Computed values

When ZrHfSe4 (I-4m2) is calculated with PET-OMAD-S (machine-learned potential), the formation energy is -1.20 eV/atom. When MoSnV2O8 (Immm) is calculated with WC (remark: doubtful: it includes the strain energy of another functional's geometry), the formation energy is -2.05 eV/atom. When BiAgCs2 (Cmcm) is calculated with SevenNet-0 (machine-learned potential) (remark: doubtful: it relaxed to a cell whose proportions differ from the given one's by over 8%), the formation energy is -0.35 eV/atom. We ran PBEsol on MnP-type NiGe (remark: doubtful: it includes the strain energy of another functional's geometry) and found that its formation energy is -0.35 eV/atom. We ran LAK on InGa3AlPAs4 (Cm) (remark: doubtful: it includes the strain energy of another functional's geometry) and found that its formation energy is -0.49 eV/atom. We ran r2SCAN+rVV10 on Sn4SeS7 (P3m1) and found that its formation energy is -0.58 eV/atom. We ran PBEsol on TiBrCl (P4/nmm) (remark: doubtful: it includes the strain energy of another functional's geometry) and found that its formation energy is -1.13 eV/atom. When Co3ZnSi5 (P3m1) is calculated with PBE, the formation energy is -0.33 eV/atom. When HfZrTi2O8 (Pm) is calculated with r²SCAN (remark: doubtful: it includes the strain energy of another functional's geometry), the formation energy is -3.44 eV/atom. We ran LDA on Ti2CSi (Imm2) (remark: doubtful: it includes the strain energy of another functional's geometry) and found that its formation energy is -0.54 eV/atom. We ran PBE on HfZr2N3 (Immm) (remark: doubtful: it includes the strain energy of another functional's geometry) and found that its formation energy is -1.83 eV/atom. When Au5Li2 (C2/m) is calculated with PBE (remark: doubtful: it includes the strain energy of another functional's geometry), the formation energy is -0.28 eV/atom.